When OsAsP (P21212) (SL with (m, n) = (2, 2)) is calculated with GGA-PBEsol, the ΔH_f is -0.4 eV/atom.

We ran MACE-MPA-0 (machine-learned potential) on TaNbC2 (P-6m2) and found that its ΔH_f is -0.4 eV/atom.

We ran GGA-PBEsol on CoCu (P4/mmm) (SL with (m, n) = (1, 1)) (remark: doubtful: it includes the strain energy of another functional's geometry) and found that its ΔH_f is 0.2 eV/atom.

When Mn2NiCuBi2 (P-4m2) is calculated with GGA-PBEsol, the ΔH_f is 0.2 eV/atom.

We ran r²SCAN on In2IBr (Amm2) (1 + 1 superlattice) and found that its ΔH_f is -0.7 eV/atom.

We ran r²SCAN on Zr6AlSn (Pm-3) and found that its ΔH_f is -0.3 eV/atom.

We ran GGA-PBE on Ga2AlInSb4 (Pmm2) (SL with (m, n) = (3, 3)) and found that its ΔH_f is -0.1 eV/atom.

When Cd2MgZnAs2I2 (Pm) (SL with (m, n) = (1, 1)) is calculated with GGA-PBEsol, the ΔH_f is -0.3 eV/atom.

We ran PET-OMat-S (machine-learned potential) on TiTaNbC3 (P3m1) and found that its ΔH_f is -0.7 eV/atom.

We ran PBE+D2 on AlInGaP2As (Pmm2) (SL with (m, n) = (1, 1)) (remark: doubtful: it includes the strain energy of another functional's geometry) and found that its ΔH_f is -0.3 eV/atom.

When In2Al2AsPSb2 (Pmm2) (SL with (m, n) = (2, 2)) is calculated with PET-MAD-S 1.6 (machine-learned potential), the ΔH_f is -0.3 eV/atom.

When Fe4MnPtPd2 (Pmmm) (SL with (m, n) = (2, 2)) is calculated with SevenNet-0 (machine-learned potential), the ΔH_f is -0.1 eV/atom.

When ZnPbHg2S2Te2 (P3m1) (SL with (m, n) = (3, 3)) is calculated with r²SCAN, the ΔH_f is -0.3 eV/atom.

We ran PET-OMat-S (machine-learned potential) on Co2NiPtGe2Si2 (Pmm2) (SL with (m, n) = (1, 1)) (remark: doubtful) and found that its ΔH_f is -0.3 eV/atom.

When Ni2SeS (R3m) (1 + 1 superlattice) is calculated with LAK (remark: doubtful: it includes the strain energy of another functional's geometry), the ΔH_f is -0.3 eV/atom.

When a sheet of tungsten(IV) sulfide is calculated with PET-OMat-S+D3(BJ) (machine-learned potential), the ΔH_f is -0.9 eV/atom.